Calculated properties

monoclinic Zn2HgP6F6 (No. 12) | rVV10 (remark: without LO-TO splitting) | highest phonon wavenumber at q = 0 (without LO–TO splitting): 516 cm⁻¹